DFT results

crystal  functional  remark  electronic contribution to the reaction energy [eV]  reaction Gibbs energy at 200 °C with all gaseous species at partial pressures of 1 bar [eV]  reaction Gibbs energy at 300 °C with all gaseous species at partial pressures of 1 bar [eV]  reaction Gibbs energy at 400 °C with all gaseous species at partial pressures of 1 bar [eV]
reaction TiCpCl3(g) + 2 (CH3)3CNH2(g) → TiN(s) + CpH(g) + CH3C(CH2)CH3(g) + CH3C(CH3)NH(g) + CH3(g) + 3 HCl(g)  RPBE//rev-vdW-DF2  this method missed its lab check, putting depositions too far uphill  5.05  1.53  0.93  0.34